Simulation summary

formula & space group & system & theory & remark & result & experiment \\
\hline
Mn$_{3}$Si & Fm$\bar{3}$m, no. 225 & -2.4% [001] uniaxial strain & vdW-DF-cx & - & density of states N(E) averaged over approximately E$_{F}$ ± 0.2 eV 1.123 states/eV per atom; mean carrier speed at the Fermi energy 1.740 10⁵ m/s; spin polarization ratio near the Fermi energy 57.33 %; highest spin moment of any atom 2.043 Bohr magnetons & unstrained Mn3Si (Heusler type, Fm-3m): ordered moment 0.2 μB (for Mn, Mn II site, approximate) \\
A15 Nb3Sn & Pm-3n & - & MS2 & doubtful: the average over energy may be far from the value at the Fermi level itself, and can even change the other way & density of states N(E) averaged over approximately E$_{F}$ ± 0.2 eV 1.472 states/eV per atom & - \\
NbRuIrCo & Pmmm & at 3 GPa & DFT (LDA) & - & density of states N(E) averaged over approximately E$_{F}$ ± 0.2 eV 0.859 states/eV per atom; mean carrier speed at the Fermi energy 4.094 10⁵ m/s & - \\
V$_{2}$SSe$_{2}$Te & P3m1, no. 156 & - & DFT (LDA) & - & density of states N(E) averaged over approximately E$_{F}$ ± 0.2 eV 0.891 states/eV per atom; highest spin moment of any atom 0.023 Bohr magnetons & - \\